| Crystal | Case | Method | Remark | Result |
|---|---|---|---|---|
| rock-salt MgTe | - | HSE06 | - | VRH shear modulus G 33.64 GPa; Young's modulus (Voigt–Reuss–Hill average) 82.62 GPa; c11 97.15 GPa; c12 27.35 GPa; c44 32.83 GPa; νH 0.228 |
| ε-In2S3 | (10-10) face, 7.6 Å thin film | sX-LDA | doubtful: it includes the strain energy of another functional's geometry | surface energy γ 0.4 J m⁻² |